Simulation summary

crystal  symmetry  system  method  remark  result
extra F atom on the surface of free-standing puckered monolayer GeS  -  -  r2SCAN+rVV10 + spin-orbit coupling  one charge is never the lowest in HSE06 (negative U); such values missed their lab check  transition level above valence band (+1/0) 0.91 eV; transition level below conduction band (+1/0) 1.05 eV; transition level relative to the vacuum level (+1/0) -4.43 eV; transition level above valence band (0/-1) 0.70 eV; transition level below conduction band (0/-1) 1.26 eV; transition level relative to the vacuum level (0/-1) -4.64 eV
a-SiO<sub>2</sub> slab with 4.1 surface OH per nm²  -  full inhibitor layer of hexamethyldisilazane (bound by SiMe3(NHSiMe3) + H* → SiC3H9* + SiC3H11N), 2.8 molecules per nm² in a 1.45 nm² surface cell  r2SCAN+rVV10  one patch of a glass that a learned potential made; the slab has a lower form  diameter of the widest opening once the most weakly held molecule is removed 5.1 Å; fraction of the surface covered by the molecules' van der Waals spheres 0.79; diameter of the widest opening 3.2 Å; mean height of the molecules' top atoms above the surface 3.1 Å
alpha-aluminum(III) oxide  R-3c  Al-site La  DD-RSH-CAM  a charge may not be stable  zero phonon line (electron capture at charge +1) 8.02 eV; relaxation energy (electron capture at charge +1) 1.92 eV; mean phonon energy (electron capture at charge +1) 84 meV; lower bound on the Huang Rhys factor (electron capture at charge +1) 22.7; classical barrier to nonradiative capture (electron capture at charge +1) 4.85 eV; emission peak if radiative (electron capture at charge +1) 6.10 eV
gas-phase reaction [Ca(OH)2]2 → 2 Ca(OH)2  -  -  r2SCAN-D4//PBE0-D3(BJ)  not checked against measurements  dissociation enthalpy at 298 K 252.7 kJ/mol
antipolar orthorhombic (Pbca) Hf0.5Zr0.5O2 with In on 12.5% of the cation sites and Nb on 12.5% of the cation sites  -  stress-free, one quasi-random Hf12Zr12In4Nb4O64 cell  DFT-r2SCAN  not checked against measurements  shortest edge of the pseudocubic cell 5.014 Å; middle edge of the pseudocubic cell 5.078 Å; longest edge of the pseudocubic cell 5.239 Å
non-crystalline SiCN hydrogenated to 39 at.% H (cell formula Si<sub>36</sub>N<sub>22</sub>C<sub>28</sub>H<sub>54</sub>)  -  reaction Si-CH3 + H2O → Si-OH + CH4 of one molecule with one Si-CH3 bond, a single typical 1.87 Å bond between the attacked Si (bound to 2 N, 2 C) and the leaving C (bound to 3 H, 1 Si, angles to the bond 110°, 111°, 113°)  PBE0-D3(BJ) on r2SCAN+rVV10 geometries  not checked against measurements; the glass is a bond-switching model  energy of the molecule beside the bond before it reacts (relative to the free gas and the empty glass) -0.64 eV
Al<sub>7</sub>BN<sub>8</sub>  Cm  Al-site Hf, ordered alloy, 4-fold N-coordinated 4b site, mean host bond length 1.90 Å, optimal growth conditions for incorporation on this site, μ(Hf) = -1.79 eV and μ(Al) = -1.22 eV with respect to the elements  r2SCAN with HSE06 band edges  the host itself is unstable; the chemical potentials are unsure; an unsure finite-size correction; not checked against measurements  formation energy with Fermi level at valence band top (charge -4) 22.70 eV
the reaction Zn(C2H5)Cl* → ZnCl* + C2H5* on Co(0001)  -  -  rev-vdW-DF2  this method missed its lab check; only an estimate, as no saddle converged; a reactant or product has no intact minimum  energy of the transition state relative to the gas-phase reactant -0.98 eV
a-InGaZnO<sub>4</sub> (cooling rate 3 K/ps)  -  O vacancy (charge +1; the missing O was bonded to 1 In, 1 Ga and 2 Zn; nearest metals In at 1.7 Å, Ga at 2.0 Å, Zn at 2.3 Å, Zn at 2.6 Å and Ga at 3.5 Å)  DFT-HSE06  not checked against measurements; a learned potential made the glass  energy relative to the mean of the two neighbouring charge states (positive if this form is never stable) 0.86 eV
tungsten monocarbide (WC)  P-6m2  Cl randomly substituted for C, concentration 6% on the carbon sublattice, 2.9 per 100 sites overall  DFT-PBEsol  -  root-mean-square displacement of the atoms from their lattice sites 0.05 Å; largest principal strain against the perfect crystal at equal volume (in any cell, uncertain by up to 2 points) 0.1 %
the aqueous cleavage of the Si-Si bond of SiF-Si under the dimer of a nine-atom cage cut from Si(100) and capped with H (a cluster model of silicon) by HF2⁻  -  3 further explicit waters, etchant at 1 mol/L, an alternative to the lowest path found, associative path  r2SCAN-D4/SMD//B3LYP-D4  this method missed its lab check; rough, as a constrained structure stands in for a saddle  Gibbs energy barrier at 25 °C (largest rise from the reactants or any minimum reached first) 60.9 kJ/mol
gas-phase abstraction pathway from Al(CH<sub>3</sub>)<sub>3</sub> + Cl to Al(CH<sub>2</sub>)(CH<sub>3</sub>)<sub>2</sub> + HCl  -  -  ωB97X-D3(BJ)  -  Hirshfeld charge on the Al in the first product 0.56 e; Cl-H distance (new bond in the second product) 1.28 Å; Cl-H Mayer bond order (new bond in the second product) 0.99; Hirshfeld charge on the Cl in the second product -0.13 e